Simulation summary

formula, space group, case, functional, remark, result
gas-phase dissociative ionization e⁻ + Ta(O)Me2 → TaMe2⁺ + O + 2 e⁻, -, -, B2GP-PLYP-D3(BJ)//ωB97X-D3(BJ), not checked against measurements, thermochemical threshold energy at 0 K 14.99 eV
the reaction CH2CH* → CH2C* + H* on Al-terminated Al3Ta(110), -, -, harmonic transition-state theory on optB88-vdW//rev-vdW-DF2, the same calculation in rev-vdW-DF2 missed its lab check on barriers, "log10 of the forward rate constant in s⁻¹ (200 °C) 5.5; log10 of the forward rate constant in s⁻¹ (300 °C) 6.8; log10 of the forward rate constant in s⁻¹ (400 °C) 7.6; log10 of the backward rate constant in s⁻¹ (300 °C, per site at unit coverages) 9.3"
zinc-blende SiGe, F-43m, "vacancy of Ge next to interstitial F, an ordered alloy, net spin 2 μB at charge -1 and 1 μB at charge -2", DFT-HSE06, the spin is unsure; such values missed their lab check, emission width at 0 K (hole capture at charge -2) 0.12 eV
asymmetric 54.0° grain boundary (-2 -11 8)/(-4 -1 2) (Σ63) in CsCl-type RuAl, -, -, DFT-r2SCAN, not checked against measurements; a lower structure may exist, grain boundary energy 1.67 J/m²
alpha-Al2O3, R-3c, "C on O's site next to C on O's site, charge +2, C1 symmetry", HSE06 at r2SCAN's lattice, -, bond length C-C (at the defect) 1.246 Å
a-HfO2, -, "reaction Hf-O + HBr → Hf-Br + H-O of one molecule with one Hf-O bond, at one 2.21 Å bond picked as typical, with the attacked Hf bonded to 6 O, and the leaving O to 4 Hf at angles of 92°, 97° and 121° to the bond, in the product", r2SCAN+rVV10, a learned potential made the glass; other bonds change too; the molecule falls apart with no barrier, Bader charge of the attacked Hf 2.60 e; Bader charge of the leaving O -1.31 e; Bader charge of the molecule's Br -0.61 e; Bader charge of the transferred H 0.63 e
formation of H2O and SiH(OH)(GeH3)2 from H2O2 and SiH2(GeH3)2 in aqueous solution, -, "un-ionized molecules at 1 M in pure water, without explicit solvation", PBE0-D3(BJ)/SMD//B3LYP-D4, checked against only a few measurements, Gibbs energy of reaction at 25 °C -395.4 kJ/mol
gaseous AsS2, -, name: arsenic disulfide, ωB97M-V without VV10//ωB97X-D3(BJ), -, dipole moment 0.88 D
clean Mo(110) surface, -, "inhibitor layer of acetylacetone (enol) (bound by Hacac → C5H7O2* + ½ H2), slab cell with a surface area of 1.54 nm²", optB88-vdW//r2SCAN+rVV10, r2SCAN+rVV10 missed its lab check on layers' densities and losses; this form may be reached only by further steps, reaction energy per added molecule (from 0 to 0.7 per nm²) -2.99 eV; reaction energy per added molecule (from 0.7 to 1.3 per nm²) -3.02 eV; reaction energy per added molecule (from 1.3 to 2 per nm²) -3.00 eV; reaction energy per added molecule (from 2 to 2.6 per nm²) -2.42 eV; reaction energy per added molecule (from 2.6 to 3.3 per nm²) -1.34 eV; reaction energy per added molecule (from 3.3 to 3.9 per nm²) -0.17 eV
post-reaction complex in the gas-phase reaction of NH3 with Si(OCH3)(OSiH3)3 to give Si(OH)(OSiH3)3 and CH3NH2, -, singlet; second reactant: a molecular model of a methoxy group; surface modeled: silica, PW6B95-D3(BJ)//ωB97X-D3(BJ), not checked against measurements, enthalpy at 298 K relative to the separated reactants -50.4 kJ/mol
zircon-type hafnium silicate, -, P interstitial, G0W0@r2SCAN + r2SCAN relaxation energies, a lower state may be missing; an unsure finite-size correction; the host's gap may be too narrow; not converged with the cell's size; not checked against measurements, transition level above valence band (+5/+3) 2.96 eV; transition level above valence band (+3/+1) 4.22 eV
gaseous ReO2H, -, name: hydridodioxorhenium, ωB97M-V//ωB97X-D3(BJ), -, Re 5d share of the extra electron's orbital in the relaxed anion 67 %; Re 6s share of the extra electron's orbital in the relaxed anion 28 %; O 2p share of the extra electron's orbital in the relaxed anion 4 %; root-mean-square radius of the extra electron's orbital in the relaxed anion 1.5 Å
amorphous In-Ga-Zn oxide (In:Ga:Zn = 1:3:6), -, "Ga atom (with a share of the trapped electrons; neighbours O at 1.87, 1.92 and 1.92 Å; nearest metal Zn at 2.56 Å; 1.68 Å from the defect) at an O vacancy (charge 0; the missing O was bonded to 1 In, 1 Ga and 2 Zn; nearest metals Ga at 1.7 Å, Zn at 1.7 Å, Zn at 1.9 Å, In at 2.8 Å and Ga at 3.5 Å)", LAK on r2SCAN geometries, "such values missed their lab check; a learned potential made the glass; the sign means little, as η is near 1", quadrupole coupling C_Q of ⁷¹Ga -19.0 MHz; field-gradient asymmetry η 0.97
periclase (magnesium oxide), -, As interstitial, r2SCAN with HSE06 band edges, a lower state may be missing, zero phonon line (electron capture at charge +2) 3.34 eV; relaxation energy (electron capture at charge +2) 1.89 eV; mean phonon energy (electron capture at charge +2) 73 meV; lower bound on the Huang Rhys factor (electron capture at charge +2) 25.8; classical barrier to nonradiative capture (electron capture at charge +2) 0.28 eV; emission width at 300 K (electron capture at charge +2) 0.93 eV
an isolated pair of neutral Ne and Ca atoms, -, "lowest electronic state found, the interaction energy over the bare nuclei's repulsion", scalar-relativistic r2SCAN, not checked against measurements, screening function (0.9 Å apart) 0.0222; screening function (1 Å apart) 0.0170; screening function (1.1 Å apart) 0.0130; screening function (1.2 Å apart) 0.00968; screening function (1.3 Å apart) 0.00702; screening function (1.4 Å apart) 0.00498
"Al,Sc-codoped polar orthorhombic (Pca2_1) ZrO2 with Al on 3.12% and Sc on 3.12% of the cation sites and compensating vacancies on 1.56% of the O sites", -, "fully relaxed, one Zr30AlScO63 SQS, uniform switching through the tetragonal P4_2/nmc structure", HSE06 on r2SCAN+rVV10 geometries, -, calculated band gap (at the transition state) 5.09 eV